RuTi in Pm3̄m, Nᵢ migration; PBEsol on rescaled r²SCAN geometries (remark: not checked against measurements); migration barrier for 3D diffusion without ZPE correction: 1.93 eV; ZPE-corrected 3D migration barrier (ZPE from r2SCAN): 1.90 eV
the gas-phase silylation RuF5 + SiH2Cl2 → Ru(SiHCl2)F4 + HF; ωB97X-D3(BJ) (remark: a species has a lower, rearranged form); newly formed Ru–Si bond distance in product 1: 2.43 Å; MBO of the newly formed Ru–Si bond in product 1: 0.79; Hirshfeld partial charge on the Ru atom of the first product: 0.74 e
fragmentation of adsorbed Al(CH₂CHCH₂)(C₂H₅)₂ into Al(C₂H₅)₂ and CH₂CHCH₂ adspecies on Al-terminated Ni₂Al₃(101̄1); rev-vdW-DF2 (remark: this method puts whole depositions too far uphill); reaction energy relative to isolated adsorbed species, without coadsorbate interactions: -0.43 eV
the reaction AlH3(N(CH3)3)* → AlH2(N(CH3)3)* + H* on Al/Ni-terminated NiAl(110) precovered with 3.0 Me-amd per nm², 1.64 nm² cell, Me-amd: N,N'-dimethylacetamidinate; rev-vdW-DF2 (remark: this method missed its lab check on clean surfaces' barriers; getting through the layer probably has a higher barrier); energy barrier for the surface reaction from the adsorbed initial state: 0.13 eV; ETS relative to the gas-phase reactant: -0.29 eV
bare Ru(0001), C atom (in C14H18Ru; bonded to 2 H and 2 C; one of 2 alike) of reacted Ru(EtCp)2 (rearranged), coverage 0.99 per nm²; r²SCAN on r²SCAN+rVV10 geometries (remark: other products may be lower; the hole is probably overscreened in this small cell; a charge-transfer final state, so the main line may lie higher); C Bader charge (core-hole state, incl. hole charge): -1.09 e; number of electrons gained by the adsorbate on core-hole formation from Bader analysis, which overestimates the charge transfer: 0.78
the aqueous reaction SiH(CH3)3 + H2O2 → Si(OH)(CH3)3 + H2O, undissociated molecules at 1 mol/L in pure water, no explicit solvent; ωB97M-V/SMD//B3LYP-D4 (remark: checked against only a few measurements); Gibbs free energy of reaction at 25 °C: -435.9 kJ/mol; electronic reaction energy: -452.0 kJ/mol
Ir in Fm3̄m, foreign Cu atom on the (111) crystal face, Cu adsorbed at a threefold hcp site on the terrace, one every 8.1 Å along the step direction, unreconstructed (332) vicinal with 12.5 Å wide terraces and close-packed type-B steps (triangular microfacets); PBEsol (remark: not checked against measurements; on a coarse k-mesh); E − E(adatom at its most stable terrace site): 0.03 eV
fourth transition state in the aqueous cleavage of the Si-Si bond of SiH3-SiH3 (a cluster model of silicon) by F⁻, 4 further explicit waters, etchant at 1 mol/L, associative path; at this point: H transfer; B3LYP-D4/C-PCM; length of the Si–Si bond to the leaving group: 4.304 Å; magnitude of the imaginary vibrational frequency: 926 1/cm
c-In₂O₃, Zn substituting for In next to Al substituting for In, charge 0, spin 1/2, on the In site with 6 O at a mean 2.18 Å and the In site with 6 O at a mean 2.19 Å, about C1 symmetry, nucleus: In with 6 O at 2.12 to 2.24 Å, 2.24 Å from the atom with the most spin; HSE06 (remark: a lower, rearranged state exists; the isotropic part lacks core polarization); principal ¹¹⁵In hyperfine coupling constant of smallest magnitude: -93.1 MHz; intermediate-magnitude principal value of the ¹¹⁵In hyperfine tensor: -94.1 MHz; largest-magnitude principal component of the indium-115 hyperfine interaction: -101 MHz
OH-containing amorphous SiO₂ (OH/Si molar ratio 1/6, cell composition Si₃₆O₇₅H₆), reaction Si-O + HBr → Si-Br + H-O of one molecule with one Si-O bond, attack at the Si of one SiO4 unit, 1.61 Å bond taken as typical, leaving O shared by 2 Si with a bridging angle of 170°; r²SCAN+rVV10 (remark: the glass is a bond-switching model; rough, as the saddle's unstable mode wasn't resolved; the attacked bond doesn't fully break; a higher saddle may lie on the way); zero-point energy correction to the transition-state energy relative to the free gas and the empty glass: 0.13 eV
Cu in Fm3̄m, Zn_Cu + H_i defect complex, 3.10 Å pair in a 108-site cell, 3 host atoms common to both first shells, H–Cu coordination number 6; RPBE on rescaled r²SCAN geometries (remark: not checked against measurements); binding energy of the complex (positive if association is favoured): 0.005 eV
CoSi₂(111) (bare, Si-Co-Si termination), surface Co atom (bonded to 7 Si, and to Al of the adsorbate; 0.6 Å below the adsorbate-free surface's top heavy atom) beside intact adsorbed Al(NMe2)3, surface coverage 0.91 nm⁻²; PBEsol ΔSCF on r²SCAN+rVV10 geometries (remark: its lab check passed, but had no case like this; its calibration, in a metal, may not carry over); binding energy of the Co 2p3/2 photoemission line (zero at the Fermi level, calibrated using one measured line): 778.61 eV
TiSi in Pnma, dissolved Ta, rich limits set by the pure elements or spontaneous vacancies, ignoring other compounds; PBEsol on r²SCAN geometries (remark: not checked against measurements); activation energy for interstitial diffusion at equilibrium under Ti-rich conditions, referenced to the most stable site: 6.60 eV; activation energy for interstitial diffusion at equilibrium under Si-rich conditions, referenced to the most stable site: 8.30 eV
MoSi₂ in I4/mmm, Osᵢ migration; r²SCAN (remark: not checked against measurements); Em in the (001) plane: 2.12 eV; activation energy for migration in three dimensions: 2.72 eV
Ge(SiH₃)₂(OH)-GeH₃ as a SiGe cluster model, Ge-Ge bond oxidized by CH3CO3H(aq), oxidation in a single elementary step, 1 molar etchant, 3 more waters included explicitly; PBE0-D3(BJ)/SMD//B3LYP-D4 (remark: this method missed its lab check; ωB97M-V's barriers for Ge and SiGe are far above those from measured etch rates); per-bond log10 TST rate (rate in s⁻¹) for 1 M etchant at T = 25 °C: -6.7
regular Si-Si bond near the SiO₂/Si₀.₇₅Ge₀.₂₅(001) interface with Si₀.₇₅Ge₀.₂₅ strained to Si, 1.6 Å into the Si0.75Ge0.25 from interface 1, total charge 0, reaction: Si-Si + H2S → Si-SH + H-Si; HSE06 (remark: one path at one site in one model; an end point may not be fully relaxed; more than one step, with one saddle converged; not checked against measurements); saddle-point energy relative to the neutral site and H₂S at infinite separation: 3.16 eV
antipolar o-HfO₂ (Pbca) with 6.25% Gd cation substitution compensated by 1.56% vacancies on the O sublattice, on a (111) polar-phase template at -1% epitaxial strain, in its own energetically favored orientation, one Hf₃₀Gd₂O₆₃ quasirandom configuration; r²SCAN+rVV10; average Bader charge of Gd: 2.21 e; average Bader charge of Hf: 2.72 e; average Bader charge of O: -1.37 e
C in Fd-3m, Cd on C's site, net spin 3 μB at charge +1 and 2 μB at charge 0; HSE06 (remark: such values missed their lab check); emission linewidth at 0 K for electron capture by the +1 charge state: 0.20 eV; PL band width W(0 K) for hole capture by the 0 state: 0.20 eV
wurtzite AlN in P63mc, Li on Al's site next to interstitial H, charge 0, spin 1/2, about Cs symmetry, nucleus: Al with 4 N at 1.87 to 1.89 Å, 1.89 Å from the atom with the most spin, mean of 2 alike; PBEsol on HSE06 geometries (remark: the isotropic part lacks core polarization); ²⁷Al isotropic hyperfine coupling constant: -20.5 MHz; b(²⁷Al) = (A∥ − A_iso)/2: 0.68 MHz
amorphous InGaZnO4, nearest metal to an H on metal at interstitial H (charge -1); r²SCAN (remark: such values missed their lab check, which had only other elements; a learned potential made the glass; some sites include a lasting rearrangement of the glass; most sites probably have a lower form); mean magnitude of the ¹¹⁵In quadrupolar coupling constant C_Q over 17 sites where that atom is In: 229 MHz; min abs(C_Q) for ¹¹⁵In over 17 sites where that atom is In: 112 MHz; magnitude of the ¹¹⁵In NQCC C_Q, highest of 17 In-occupied sites: 420 MHz; standard deviation (1σ) of the magnitude of the ¹¹⁵In quadrupolar coupling constant C_Q over 17 In sites: 88 MHz; average of abs(C_Q) for indium-115 over the 9 sites where it is bound to 4 O and 1 H: 256 MHz
cubic Y₂O₃ in Ia3̄, N substituting for O next to Hf substituting for Y, charge -1, spin 1/2, on the Y site with 6 O at a mean 2.28 Å, about C1 symmetry, nucleus: Y with 6 O at 2.28 to 2.36 Å, with the most spin; PBEsol on HSE06 geometries (remark: hardly checked against measurements for such a metal; the orbital term is left out, and may be large; the isotropic part lacks core polarization); ⁸⁹Y Fermi contact coupling a_iso: -51.0 MHz; axial component b of the ⁸⁹Y hyperfine tensor (where A∥ = a + 2b): -1.89 MHz
CuCl₂ (001), reaction Cu* + Cl* + Hdmae(g) → Cu(dmae)* + HCl(g) (dmae = 2-dimethylaminoethoxide) at a top Cu atom (originally bonded to 4 Cl), 1.67 nm² surface cell; HSE06-D3(BJ)//r²SCAN+rVV10 (remark: not checked against measurements; a lower magnetic state may exist); reaction energy ΔE for taking up the ligand: 0.28 eV
CH₃CHCH₂(a) → CH₂CHCH₂(a) + H(a) on TiN(100)-N/Ti; harmonic transition-state theory on r²SCAN+rVV10//rev-vdW-DF2 (remark: the same calculation in rev-vdW-DF2 missed its lab check on barriers); log10 k_fwd (s⁻¹) at 200 °C: 1.5; log10 k_fwd (s⁻¹) at 300 °C: 3.3; log10 k_fwd (s⁻¹) at 400 °C: 4.6; log10 of the site-normalized backward rate constant in s⁻¹ at unit coverages, 300 °C: 4.6; common logarithm of the reaction probability per molecule striking the surface from the gas at 300 °C: -7.8
P21/c monoclinic ZrO₂ in which N occupies 1.56% and H occupies 1.56% of the anion sites, no external stress, supercell composition Zr₃₂O₆₂NH; r²SCAN+rVV10; effective coordination number (ECN) of N: 4.0; mean bond length around N: 2.151 Å